vdW-DF2 run on TaF5 adsorbed on bare Ir(111), coverage 0.98 per nm², intact finished: shortest adsorbate–surface Ta–Ir distance = 3.33 Å